At the HSE06 level, an O vacancy near the interface of amorphous Al2O3 on amorphous InGa3Zn2O8 (4.0 Å into the amorphous Al2O3 from interface 2, at a site bonded to 3 Al) (remark: one site in one model; shallow levels aren't counted; the defect moves or rebonds away from this site; a lower structure may be missing) shows an equilibrium charge state over the entire bandgap of amorphous InGa3Zn2O8 of 2 e. According to r²SCAN on HSE06 geometries, N_O–Li_Zn in ZnGaInO4 (space group No. 10) (Ga and Zn ordered in rows, charge -1, spin 1/2, on the O site with 2 Ga and 2 Zn at a mean 2.03 Å, about Cs symmetry, nucleus: Li with 4 O at 1.89 to 2.03 Å, part of the defect, 2.57 Å from the atom with the most spin) has a ⁷Li isotropic hyperfine coupling constant of -1.82 MHz, an anisotropic ⁷Li hyperfine constant b (A∥ = a + 2b) of 1.97 MHz, a nuclear quadrupole coupling constant of lithium-7 of 0.07 MHz and a site spin magnetisation (Voronoi-cell integration) of 0.008 electrons. At the PW6B95-D3(BJ)//ωB97X-D3(BJ) level, the complex between the products HF and Si(OH)(OSiH3)3 of the gas-phase reaction of H2O with SiF(OSiH3)3 (singlet; second reactant: a molecular model of a fluoride; surface modeled: silica) (remark: not checked against measurements) shows an enthalpy minus the summed enthalpies of the isolated reactants, all at 298 K of 9.4 kJ mol⁻¹. According to r²SCAN-D4/SMD//B3LYP-D4, the splitting of the B–O bond of BF2-OSi(OH)3 (a molecular model of borosilicate glass) on reaction with HF in water (explicit solvation by 3 further H2O, 1 mol dm⁻³ etchant, by an associative mechanism) (remark: this method missed its lab check; in ωB97M-V/SMD it lies below a neighboring minimum, so is no barrier from that side) has a ΔG at 25 °C from the separated reactants to the first transition state (B–F bond formation with hydrogen transfer) of 4.6 kJ mol⁻¹. According to r2SCAN, Ir (fcc) sigma-9 (114)[1-10] symmetric tilt boundary containing Si (replacing Ir at the most compressed boundary site, coverage of one solute atom per 1.25 nm²) (remark: this method missed its lab check) has a segregation energy relative to a substitutional site in bulk Ir (negative = favorable segregation) of 0.00 eV. At the RPBE//rev-vdW-DF2 level, AlCl(ads) on Cu(111) (slab cell with a surface area of 0.9 nm²) (remark: not checked against measurements; lies above a mixture of thinner and denser layers in rev-vdW-DF2) shows an average chemisorption or physisorption energy per adsorbate at 3.3 per nm², negative if bound of -1.71 eV, an average chemisorption or physisorption energy per adsorbate at 4.4 per nm², negative if bound of -1.70 eV and an average chemisorption or physisorption energy per adsorbate at 7.8 per nm², negative if bound of -1.68 eV. According to PBEsol, Al_Co at the Σ3 (112)[1-10] STGB in fluorite-structured CoSi2 (one segregated atom for every 1.04 nm² of boundary) (remark: not checked against measurements; the fracture surfaces are metastable) has a Rice-Wang strengthening energy per solute atom (positive = strengthening, negative = embrittling), solute in its most stable site on either fracture surface of -2.15 eV. According to HSE06 on r²SCAN geometries, the recoil ejection of GeH from the surface of (2×1)-reconstructed Si0.5Ge0.5(100) surface with every dimer atom capped by a single H (kick along the outward normal to the group GeH as a whole, which has 2 Ge-Ge and 1 Ge-Si bonds to the surface and whose Ge lies 1.45 Å below the highest atom, 1.22 nm² cell at 0 K) (remark: not checked against measurements) has an unrelaxed removal energy of neutral GeH (all atoms fixed) of 6.12 eV. At the r²SCAN+rVV10//rev-vdW-DF2 level, H–P bond cleavage in adsorbed PH, leaving H* and P*, on CoAl(110) with mixed Al/Co termination (remark: not checked against measurements; the slab's lower magnetic state isn't used) shows a reaction energy with each species adsorbed separately of -0.67 eV. According to HSE06 on r²SCAN geometries, an O atom (bonded to 2 In and 1 Zn at 1.92 to 2.15 Å) in amorphous 3:1:2 indium-gallium-zinc oxide (pristine structure from quench run 4) (remark: such values missed their lab check; a learned potential made the glass; the sign means little, as η is near 1) has a ¹⁷O C_Q of -5.18 MHz. According to RPBE//rev-vdW-DF2, the reaction CCCC* → CCC* + C* on Si-terminated Mo3Si(110) has an activation energy from the adsorbed reactant of 1.68 eV. At the LDA on r²SCAN+rVV10 geometries level, a free-standing Hf0.5Zr0.5O2 slab (parent phase: monoclinic P21/c, orientation: (010), cation layers: 6) (alternating planes of hafnium and zirconium, subjected to a biaxial strain of -1.5%, pristine surfaces) (remark: not checked against measurements) shows a surface formation energy (mean of both faces, relative to the equally strained crystal) of 1.62 J/m², an energy with respect to strain-free monoclinic bulk (P21/c) of 431.0 meV per cation, an energy of the bulk counterpart under the same strain above the strain-free bulk P21/c phase of -2.2 meV per cation and a magnitude of the vacuum potential step across the slab of 0.03 eV. According to r²SCAN+rVV10, a 3-atom In cluster on Ru(0001) (lowest form found, unreacted with the surface) (remark: this method missed its lab check; the program warned about an electronic state) has a per-atom dissociation energy of the supported cluster into isolated adatoms of 0.11 eV, a detachment energy of one atom to an isolated adatom of 0.26 eV and an Eb = (E_slab + n E_atom − E_cluster/slab)/n of 3.63 eV. According to rev-vdW-DF2, SiH(ads) on Co(0001) (slab cell with a surface area of 0.85 nm²) (remark: not checked against measurements; lies above a mixture of thinner and denser layers in rev-vdW-DF2) has an E_f per adsorbate at 4.7 nm⁻² (average, referenced to SiH4(g) and H2(g)) of -1.21 eV, an E_f per adsorbate at 7.1 nm⁻² (average, referenced to SiH4(g) and H2(g)) of -1.22 eV, an E_f per adsorbate at 10.6 nm⁻² (average, referenced to SiH4(g) and H2(g)) of -1.15 eV and an E_f per adsorbate at 16.5 nm⁻² (average, referenced to SiH4(g) and H2(g)) of -0.57 eV. At the r²SCAN+rVV10 on rescaled rev-vdW-DF2 geometries level, Hf in place of one Al atom 4.7 Å below the Al(111) surface (remark: the same calculation in rev-vdW-DF2 missed its lab check on pure metals) shows a formation energy of substitutional Hf on the Al site (referenced to the elemental solids) of -1.15 eV. According to r²SCAN+rVV10, an inhibitor layer of acetic acid (bound by AcOH + NH2* → C2H3O2* + NH3) on amorphous Si3N4 with surface densities of 4.3 NH2 and 4.3 NH per nm² (lateral cell area 1.16 nm², 0.9 molecules per square nanometre) (remark: one patch of a glass that a learned potential made; the slab has a lower form) has a fraction of surface area covered by the molecules' vdW spheres of 0.16, a diameter of the largest gap in the layer of 9.7 Å and a mean vertical distance from the surface to the molecules' topmost atoms of 2.5 Å.